Computed values

## IrPt11Pd8Si10 (C2)
OFR2 results
DOS within ~0.4 eV of E$_F$: 0.379 states/eV per atom